Computed values

| Crystal | Space group | Theory | Result |
|---|---|---|---|
| AgGaTeS | Cc, no. 9 | r2SCAN+rVV10 | slope of E$_g$ versus pressure 62.7 meV/GPa; calculated volumetric deformation potential of the energy gap -3.62 eV; calculated hydrostatic deformation potential of the lowest direct gap (dE/d ln V) -3.62 eV; K 57.8 GPa |
| CsBi$_3$S$_5$ | Pnma, no. 62 | r2SCAN+rVV10 | calculated spin-orbit-corrected direct band-gap energy 1.35 eV |